DFT results

* Zn16PdSn15O48 (R3, No. 146): r²SCANh magnetic moment per atom 0.0 μ_B/atom
* GeSi3H4 (Pm, No. 6): DFT (r2SCAN) magnetic moment per atom 0.0 μ_B/atom